DFT results

bond scission of adsorbed Ru(C2H4)Cl3 that gives RuCl3* and C2H4* on the Al-terminated (100) surface of RuAl
functional: harmonic transition-state theory on r2SCAN+rVV10//rev-vdW-DF2
remark: the same calculation in rev-vdW-DF2 missed its lab check on barriers; a bond is so stretched that an adsorbate may be little more than its pieces
common logarithm of the rate constant of the back reaction in s⁻¹ per site, at 300 °C and unit coverages: 9.5

SiH3N(CH3)2* → SiH2N(CH3)2* + H* on the Si-terminated (10-11) surface of hexagonal MoSi2
functional: harmonic transition-state theory on rev-vdW-DF2
remark: this method missed its lab check on barriers; the surface itself rearranges
common logarithm of the rate constant of the back reaction in s⁻¹ per site, at 300 °C and unit coverages: -3.3

Si2H6* dissociation to 2 SiH3* on Mo(110) pre-covered with 7.1 F atoms/nm², 1.12 nm² cell
functional: harmonic transition-state theory on optB88-vdW//rev-vdW-DF2
remark: the same calculation in rev-vdW-DF2 missed its lab check on clean surfaces' barriers; the layer rearranges into a higher form than its reference, and a lower one may exist; an adsorbed state may be short-lived; further bonds break past the saddle
common logarithm of the rate constant of the back reaction in s⁻¹ per site, at 300 °C and unit coverages: 4.4

AlH(CH3)2Cl* → AlH(CH3)Cl* + CH3* on Al/Rh-terminated RhAl(110)
functional: harmonic transition-state theory on rev-vdW-DF2
remark: this method missed its lab check on barriers; only an estimate, as no saddle converged
common logarithm of the rate constant of the back reaction in s⁻¹ per site, at 300 °C and unit coverages: 11.0

SiH3OH(ads) → SiH2OH(ads) + H(ads) on the Ru(10-11) surface
functional: harmonic transition-state theory on r2SCAN+rVV10//rev-vdW-DF2
remark: the same calculation in rev-vdW-DF2 missed its lab check on barriers; it probably has a faster way to split; no saddle, as the path falls straight to the products; a reactant or product has no intact minimum; further bonds break past the saddle
common logarithm of the rate constant of the back reaction in s⁻¹ per site, at 300 °C and unit coverages: 5.4

surface reaction Cu(CH3N(CH3)CH2CH(CH2)O)(ads) → Cu(ads) + CH3N(CH3)CH2CH(CH2)O(ads) on θ-CuAl2(001), Al-terminated
functional: harmonic transition-state theory on rev-vdW-DF2
remark: this method missed its lab check on barriers; the surface itself rearranges
common logarithm of the rate constant of the back reaction in s⁻¹ per site, at 300 °C and unit coverages: 7.2

reaction TiCpCl2* → TiCl2* + (Cp)* on Si-terminated C54-TiSi2(111)
functional: harmonic transition-state theory on r2SCAN+rVV10//rev-vdW-DF2
remark: the same calculation in rev-vdW-DF2 missed its lab check on barriers; the surface itself rearranges; the saddle is mainly another motion than the bond's breaking
common logarithm of the rate constant of the back reaction in s⁻¹ per site, at 300 °C and unit coverages: 8.6

SiH2Cl2(ads) → SiHCl2(ads) + H(ads) on the Cu(111) surface
functional: harmonic transition-state theory on RPBE//rev-vdW-DF2
common logarithm of the rate constant of the back reaction in s⁻¹ per site, at 300 °C and unit coverages: 9.0
common logarithm of the reaction probability per molecule striking the surface from the gas at 300 °C: -7.5

Ir(CH2CHCH2)(CO)3* + H* → Ir(CO)3* + CH3CHCH2* on Ir(211)
functional: harmonic transition-state theory on r2SCAN+rVV10//rev-vdW-DF2
remark: the same calculation in rev-vdW-DF2 missed its lab check on barriers; only an estimate, as no saddle converged
common logarithm of the rate constant of the back reaction in s⁻¹ per site, at 300 °C and unit coverages: -6.4

the reaction AlH(acac)* → Al(acac)* + H* on Al/Ir-terminated IrAl(110), acac: acetylacetonate
functional: harmonic transition-state theory on optB88-vdW//rev-vdW-DF2
remark: the same calculation in rev-vdW-DF2 missed its lab check on barriers
common logarithm of the rate constant of the back reaction in s⁻¹ per site, at 300 °C and unit coverages: 11.0

W–O bond scission in WO((CH3)3CN)* to form W((CH3)3CN)* and O* on W(110)
functional: harmonic transition-state theory on rev-vdW-DF2
remark: this method missed its lab check on barriers; a bond is so stretched that an adsorbate may be little more than its pieces; a ligand is bound by another atom than usual; the saddle has no imaginary mode on a rigid slab; the barrier may be too low, as DFT didn't follow the whole path
common logarithm of the rate constant of the back reaction in s⁻¹ per site, at 300 °C and unit coverages: 0.9

reaction cyclo[CH(SiCl3)CHCHCHCH]* → cyclo[CH(SiCl2)CHCHCHCH]* + Cl* on Si-terminated TiSi(210) (axes b < c < a)
functional: harmonic transition-state theory on RPBE//rev-vdW-DF2
common logarithm of the rate constant of the back reaction in s⁻¹ per site, at 300 °C and unit coverages: -9.5
common logarithm of the reaction probability per molecule striking the surface from the gas at 300 °C: -20.3

bond cleavage in Mo(NH2)Cl* yielding Mo(NH2)* and Cl* on the Mo/N-terminated (001) facet of β-phase Mo2N
functional: harmonic transition-state theory on optB88-vdW//rev-vdW-DF2
remark: the same calculation in rev-vdW-DF2 missed its lab check on barriers
common logarithm of the rate constant of the back reaction in s⁻¹ per site, at 300 °C and unit coverages: 12.1

the reaction AlH(CH3)2* + TaCl5* → AlH(CH3)2Cl* + TaCl4* on Al-terminated Al3Ta(110)
functional: harmonic transition-state theory on RPBE//rev-vdW-DF2
remark: the program warned about an electronic state
common logarithm of the rate constant of the back reaction in s⁻¹ per site, at 300 °C and unit coverages: -3.1

the reaction Ti(CH3CH(CH3)O)4(NH3)* → Ti(CH3CH(CH3)O)3(NH3)* + CH3CH(CH3)O* on N/Ti-terminated TiN(100)
functional: harmonic transition-state theory on rev-vdW-DF2
remark: this method missed its lab check on barriers; a lower minimum than the products' lies just after the saddle
common logarithm of the rate constant of the back reaction in s⁻¹ per site, at 300 °C and unit coverages: 8.3

reaction of adsorbed NbF with adsorbed H to give adsorbed Nb and adsorbed HF on the Si-terminated (10-12) surface of NbSi2
functional: harmonic transition-state theory on rev-vdW-DF2
remark: this method missed its lab check on barriers; the surface itself rearranges; only an estimate, as no saddle converged
common logarithm of the rate constant of the back reaction in s⁻¹ per site, at 300 °C and unit coverages: 13.1

elementary step SiIN(C(CH3)(NCH3))(CH3)* → SiN(C(CH3)(NCH3))(CH3)* + I* on the nickel-terminated (100) surface of δ-Ni2Si (lattice parameters b < a < c)
functional: harmonic transition-state theory on optB88-vdW//rev-vdW-DF2
remark: the same calculation in rev-vdW-DF2 missed its lab check on barriers; the surface itself rearranges
common logarithm of the rate constant of the back reaction in s⁻¹ per site, at 300 °C and unit coverages: 6.9

the reaction SiH2Cl2* → SiH2Cl* + Cl* on Si-terminated CoSi2(111) precovered with 6.3 CH2CHCH2 per nm², 1.12 nm² cell
functional: harmonic transition-state theory on RPBE//rev-vdW-DF2
remark: the surface itself rearranges; the layer rearranges into a higher form than its reference, and a lower one may exist; the search may have missed a lower arrangement of the layer; only an estimate, as no saddle converged
common logarithm of the rate constant of the back reaction in s⁻¹ per site, at 300 °C and unit coverages: -51.8

reaction Al(CH3CH(CH2)CH3)3Cl* + ScCp2* → Sc(CH3CH(CH2)CH3)Cp2* + Al(CH3CH(CH2)CH3)2Cl* on Al/Sc-terminated Al3Sc(111)
functional: harmonic transition-state theory on r2SCAN+rVV10//rev-vdW-DF2
remark: the same calculation in rev-vdW-DF2 missed its lab check on barriers; a pose with a barely broken bond is lower
common logarithm of the rate constant of the back reaction in s⁻¹ per site, at 300 °C and unit coverages: -2.3

WOCl2(ads) → WCl2(ads) + O(ads) on Si-terminated tetragonal WSi2(112)
functional: harmonic transition-state theory on optB88-vdW//rev-vdW-DF2
remark: the same calculation in rev-vdW-DF2 missed its lab check on barriers; the surface itself rearranges
common logarithm of the rate constant of the back reaction in s⁻¹ per site, at 300 °C and unit coverages: 2.1

the reaction CoCp(CO)2* → Co(cyclo[CCHCHCHCH])(CO)2* + H* on Al/Co-terminated CoAl(110)
functional: harmonic transition-state theory on rev-vdW-DF2
remark: this method missed its lab check on barriers; it probably has a faster way to split
common logarithm of the rate constant of the back reaction in s⁻¹ per site, at 300 °C and unit coverages: 7.0
common logarithm of the reaction probability per molecule striking the surface from the gas at 300 °C: 0.0

Si2H6* dissociation to 2 SiH3* on Rh(111) pre-covered with 4.0 Cl atoms/nm², 1.01 nm² cell
functional: harmonic transition-state theory on optB88-vdW//rev-vdW-DF2
remark: the same calculation in rev-vdW-DF2 missed its lab check on clean surfaces' barriers; an adsorbed state may be short-lived; the path may rise further; only an estimate, as no saddle converged; further bonds break past the saddle
common logarithm of the rate constant of the back reaction in s⁻¹ per site, at 300 °C and unit coverages: -11.9

decomposition of chemisorbed or physisorbed BBB to surface-bound B2 and B on Al/Ni-terminated NiAl(110)
functional: harmonic transition-state theory on r2SCAN+rVV10//rev-vdW-DF2
remark: the same calculation in rev-vdW-DF2 missed its lab check on barriers; the surface itself rearranges; the saddle has no imaginary mode on a rigid slab
common logarithm of the rate constant of the back reaction in s⁻¹ per site, at 300 °C and unit coverages: 3.3

the reaction SiN* → N* + Si* on Co/Si-terminated CoSi(100)
functional: harmonic transition-state theory on r2SCAN+rVV10//rev-vdW-DF2
remark: the same calculation in rev-vdW-DF2 missed its lab check on barriers; the energy of spin polarization is rev-vdW-DF2's; the saddle has no imaginary mode on a rigid slab; the slab's lower magnetic state isn't used
common logarithm of the rate constant of the back reaction in s⁻¹ per site, at 300 °C and unit coverages: 8.0

scission of surface-bound COH into surface-bound OH and a carbon adatom on the Ni/Si termination of NiSi(111)
functional: harmonic transition-state theory on optB88-vdW//rev-vdW-DF2
remark: the same calculation in rev-vdW-DF2 missed its lab check on barriers; the surface itself rearranges
common logarithm of the rate constant of the back reaction in s⁻¹ per site, at 300 °C and unit coverages: -3.3

reaction Ta(NH3)Cp(CO)2* → Ta(NH3)Cp(CO)* + CO* on N-terminated ε-TaN(10-11)
functional: harmonic transition-state theory on RPBE//rev-vdW-DF2
remark: the barrier may be far too high, as the path may not begin at the reactant's lowest pose; an earlier saddle may be higher
common logarithm of the rate constant of the back reaction in s⁻¹ per site, at 300 °C and unit coverages: 11.7